| compound | space group | system | method | remark | work function Φ [eV] |
|---|---|---|---|---|---|
| Au4Cu | I4/m | (100) surface, 12.8 Å film | vdW-DF-cx | - | 4.97 |
| Sr-Rh-In-Sn compound Sr3RhIn3Sn2 | P-62m, #189 | (10-10) facet, 20.0 Å film | GGA-PBEsol | - | 3.15 |
| In-Sn-Bi compound InSnBi | - | slab cut parallel to the (100) plane, about 9 Å thick, with Au for the outermost In | r²SCAN | - | 4.35 |
| Ta-Ru-Pt compound Ta2RuPt | C2/m, #12 | (001) facet, 4.8 Å film | HSE | - | 4.80 |
| Hf3Zr2S9Te | - | sulfur-site nitrogen (site 3 of 9) in a sheet, 1 in 18 | HSE | doubtful | 6.42 |
| ScZrS (scandium zirconium sulfide) | P4/nmm, #129 | (100) facet, 9.0 Å film | AM05 | - | 2.73 |
| HfZrVS6 | - | sheet | GGA-PBEsol | - | 5.89 |
| TaPdTe2 (tantalum palladium telluride) | P2_1/c, #14 | two-dimensional crystal, 1 layer | rVV10 | - | 4.49 |
| V-Cu compound V3Cu2 | I4/mmm, #139 | (001) facet, 13.7 Å film | GGA-PBEsol | - | 4.65 |
| La2Pd2Sn | P4/mbm | (100) surface, 15.6 Å film | r²SCAN | - | 2.61 |
| BaRu2As2 (barium ruthenium arsenide) | - | slab cut parallel to the (101) plane, about 8 Å thick (on the ordered crystal's own axes), with Sb for the outermost As | LDA | - | 4.62 |
| Fe2NiAs (iron nickel arsenide) | I-4, #82 | (100) facet, 9.1 Å film | GGA-PBEsol | - | 4.45 |
| Zr-Pt-Al-Bi compound Zr2Pt2AlBi | I-42d, #122 | (110) facet, 11.2 Å film | GGA-PBEsol | - | 3.98 |
| Rh-Au-Cu-Zn compound RhAuCuZn | F-43m, #216 | (110) facet, 8.5 Å film | GGA-PBEsol | - | 4.95 |
| FeCr2S4 (iron chromium sulfide) | C2/m, #12 | (001) facet, 10.2 Å film | GGA-PBEsol | doubtful: the result may have an error that comes from the set-up or the analysis | 4.99 |
| C54 RuAl2 | - | (100) facet, 3.5 Å film | HSE | doubtful | 3.69 |
| HfN (hafnium nitride) | - | slab cut parallel to the (11-20) plane, about 8 Å thick, with Mo for the outermost Hf | r²SCAN | - | 4.17 |
| Nb-W-Mo compound NbW4Mo | P3m1, #156 | (11-20) facet, 4.5 Å film | MS-B86bl | - | 4.42 |
| Sr-Ca-Zn compound SrCa2Zn3 | P4/mmm, #123 | (110) facet, 10.4 Å film | HSE | - | 3.00 |
| Co-Pt compound CoPt | - | slab cut parallel to the (001) plane, about 7 Å thick, with Pd for the outermost Pt | LDA | - | 5.43 |
| TiPtNiZn | I-4m2 | (100) surface, 3.8 Å film | r²SCAN | doubtful | 4.53 |
| Co3AgCu2 | P3m1 | (11-20) surface, 3.8 Å film | optB88-vdW | - | 4.22 |
| Rh-Co compound RhCo3 | P6_3/mmc, #194 | (0001) facet, 8.1 Å film | HSE03 | doubtful: the cells may be in different spin or electronic states, so their differences needn't come from the stated change | 4.54 |
| MnRuIrGe (manganese ruthenium iridium germanide) | F-43m, #216 | (110) facet, 4.2 Å film | GGA-PBEsol | - | 4.73 |
| U-Ni-Al compound U2Ni3Al | P6_3/mmc, #194 | (10-10) facet, 8.9 Å film | GGA-PBEsol | - | 3.39 |
| Sc4InGaN2 (scandium indium gallium nitride) | P-6m2, #187 | (11-20) facet, 4.8 Å film | r²SCAN | - | 3.21 |
| Ag-Al compound Ag2Al | C2/c, #15 | (001) facet, 4.6 Å film | HSE | doubtful | 4.51 |
| ZrCd | P4/nmm | (100) surface, 9.2 Å film | v2-sregTM | - | 3.58 |
| IrRhZn4Si2 (iridium rhodium zinc silicide) | P-6m2, #187 | (11-20) facet, 10.1 Å film | GGA-PBEsol | doubtful: the cell's symmetry or starting geometry may have kept it from a lower structure | 4.85 |
| HfTa2NbN4 (hafnium tantalum niobium nitride) | P3m1, #156 | (11-20) facet, 6.0 Å film | HSE | - | 4.01 |
| La3SnSb2 (lanthanum tin antimonide) | Immm, #71 | (010) facet, 9.7 Å film | GGA-PBEsol | - | 4.02 |
| Hf2ZrN (hafnium zirconium nitride) | Pnna, #52 | (100) facet, 11.1 Å film | r²SCAN | - | 3.24 |